Calculations on a C atom (bonded to H, 2 C and Mg; C-C 1.37 to 1.48 Å, C-Mg 2.34 Å) of intact adsorbed MgCp2 on dried amorphous SiO2, with strained, exposed Si and 1.4 free OH per nm² (coverage 0.69 per nm²) with HSE06 ΔSCF on r2SCAN+rVV10 geometries (remark: not checked against measurements; one small patch, and a learned potential made the glass; the surface is metastable, as it has a lower form; partly dissociated, with a bond stretched by over 18%; at best metastable, as a reacted form is lower; less sure, as electrons probably drifted into a level that the hole pulls down) yield a C 1s CLS (zero at C attached to H, 2 C and Mg in gas-phase Mg(Cp)2) of 0.89 eV.